Calculated properties

Compound; Space group; Case; Theory; Result
rhombohedral BaSrSe₂O₆; R3̄; uniaxial strain ∥ [11̄00]: +0.5%; PBEsol; "lowest zone-center optical phonon frequency (negative if imaginary) 74.33 1/cm; mean high-frequency relative permittivity 3.303; static refractive index n(0) averaged over directions 1.817"
trigonal Ti₆O; P3̄1m; uniaxial strain ∥ [112̄0]: +1%; CHGNet 0.3.0 (machine-learned potential); lowest zone-center optical phonon frequency (negative if imaginary) -126.6 1/cm